First-principles data

RPBE//rev-vdW-DF2 predicts that HCOOH* dissociation into HCO* and OH* on Ir(111) with 2.9 preadsorbed PF<sub>3</sub> per nm² (surface cell area 1.03 nm²) (remark: not checked against measurements) has a ΔE of reaction with adsorbates at infinite separation of 0.49 eV.
RPBE//rev-vdW-DF2 gives HCOOH* → HCO* + OH* on rhodium(111) with a preadsorbed acac layer of 1.9 acac per nm² (1.57 nm² cell, acac: acetylacetonate) (remark: not checked against measurements) a ΔE of reaction with adsorbates at infinite separation of 0.35 eV.
RPBE//rev-vdW-DF2 predicts that the reaction acac* → CH3C(CH)O* + CH3CO* on Al/Ru-terminated RuAl(110) (acac: acetylacetonate) (remark: not checked against measurements) has a ΔE of reaction with adsorbates at infinite separation of -0.47 eV.